{"formula": "an O vacancy holding one H in amorphous Ga-Zn oxide (Ga:Zn = 1:1)", "case": "mean over 4 sites with 1 Ga + 2 Zn around the site, Fermi level at the conduction band minimum, against ½O2 and ½H2", "xc": "HSE06 hybrid DFT", "remark": "a learned potential made the glass; not checked against measurements; some of its traps are shallow in r2SCAN, and may ionise in a larger cell", "formation energy in charge state -1 [eV]": 3.94}
{"formula": "methylated amorphous SiO2 (a model of SiOCH), with 2.8 Si-CH3 and 1.4 OH per nm²", "case": "tricarbonyl(trimethylenemethane)ruthenium adsorbed on a full inhibitor layer of butyltrihydroxysilane (bound by Si(nBu)(OH)3 → SiC4H11O3* + H*; 2.8 per nm²), less one molecule per cell,, 1.45 nm² cell", "xc": "transition-state theory on r2SCAN+rVV10", "remark": "not checked against measurements; one patch of a glass that a learned potential made; the slab may have a lower form; with estimated vibrations", "Arrhenius Ea for molecular desorption at 250 °C [eV]": 0.70, "log10(ν_des / s⁻¹) for desorption of the intact molecule at 250 °C": 17.6, "common logarithm of k_des in s⁻¹ for the molecularly adsorbed species leaving intact at 150 °C": 9.2, "common logarithm of k_des in s⁻¹ for the molecularly adsorbed species leaving intact at 250 °C": 10.8, "common logarithm of k_des in s⁻¹ for the molecularly adsorbed species leaving intact at 350 °C": 11.9}
{"formula": "gaseous CuH2", "case": "name: copper dihydride", "xc": "ωB97M-V//ωB97X-D3(BJ)", "remark": "not checked against measurements; the double hybrid and the other functionals disagree", "adiabatic ionization potential with rearrangement of the cation [eV]": 6.65, "EA_vert [eV]": 1.63, "adiabatic electron affinity (EA_a) [eV]": 2.49}
{"formula": "AlH(CH3)2Cl adsorbed on Al/Ni-terminated NiAl(110)", "xc": "rev-vdW-DF2", "remark": "this method missed its lab check; some starts fell apart, so it may be short-lived", "formation energy w.r.t. Al(s) + CH4(g) + HCl(g) + H2(g) [eV]": -0.63}
{"formula": "an isolated pair of neutral Y and Re atoms", "case": "lowest electronic state found, spin-unrestricted", "xc": "scalar-relativistic r2SCAN", "net unpaired electron count at an internuclear distance of 0.8 Å": 0.00, "net unpaired electron count at an internuclear distance of 0.9 Å": 0.00, "net unpaired electron count at an internuclear distance of 1 Å": 0.00, "net unpaired electron count at an internuclear distance of 1.1 Å": 0.00, "net unpaired electron count at an internuclear distance of 1.2 Å": 0.00, "net unpaired electron count at an internuclear distance of 1.3 Å": 0.00}
{"formula": "4H-SiC(0001) surface with one OH bonded to each topmost Si atom", "case": "F atom (in HF, which has no bond to the surface; bonded to H; accepting an H bond from O, donating an H bond to O) of reacted F2 (split into F (on Si) and HF (with H from the slab, with no bond to the surface)), coverage 1.02 per nm²", "xc": "r2SCAN on r2SCAN+rVV10 geometries", "remark": "an idealized termination; other products may be lower", "ground-state Bader charge of F [e]": -0.79, "q_Bader(F) with the core hole (hole charge included) [e]": 0.01, "extra electrons in the adsorbate's Bader volumes with the core hole relative to the ground state (overestimate of charge transfer)": 0.16}
{"formula": "Ga substituting for Se in free-standing monolayer 2H-WSe2", "xc": "rev-vdW-DF2", "remark": "not checked against measurements", "E_f (q = 0) vs. solid Ga and solid Se [eV]": 3.46}
{"formula": "low-density a-InGaZnO4 model with ρ = 5.24 g·cm⁻³", "case": "In atom (bonded to 5 O; 2.72 Å from the defect) at an O vacancy holding two H (charge +2; as one H on metal and a hydroxyl; the missing O was bonded to 2 In and 2 Zn; nearest metals Zn at 1.9 Å, Zn at 2.0 Å, In at 2.3 Å, In at 2.7 Å and Ga at 3.5 Å)", "xc": "r2SCAN meta-GGA", "remark": "such values missed their lab check, which had only other elements; a learned potential made the glass", "¹¹⁵In C_Q [MHz]": 255, "electric field gradient asymmetry parameter": 0.80}
{"formula": "SiCl4 adsorbed on Ni/Si-terminated NiSi(010) (axes b < a < c)", "xc": "detailed balance with unit sticking on rev-vdW-DF2", "remark": "this method missed its lab check on binding energies", "log10 k_des(200 °C) in s⁻¹": 12.1, "log10 k_des(300 °C) in s⁻¹": 12.6, "log10 k_des(400 °C) in s⁻¹": 13.0}
{"formula": "amorphous In-Ga-Zn oxide (In:Ga:Zn = 4:1:1)", "case": "O atom (bonded to 2 In and 1 Ga at 1.86 to 2.20 Å), defect-free, quenched sample 4", "xc": "HSE06 on r2SCAN geometries", "remark": "such values missed their lab check; a learned potential made the glass; the sign means little, as η is near 1", "¹⁷O NMR quadrupolar coupling parameter C_Q [MHz]": -5.64}
{"formula": "wurtzite GaN", "case": "Mg_Ga–H_i center, charge 0, Cs symmetry, local vibrational mode: the 3rd highest of 4, a bend or wag of H across its bond to N", "xc": "PBEsol at r2SCAN's lattice", "harmonic vibrational frequency [cm⁻¹]": 961}
{"formula": "gaseous Mo(O2CH)3⁺", "case": "triplet, cation of: tris(formato)molybdenum", "xc": "r2SCAN-D4//ωB97X-D3(BJ)", "remark": "the singlet is spin-contaminated, so the true gap is probably about twice this", "singlet–triplet electronic energy gap (ES − ET) [eV]": 0.41}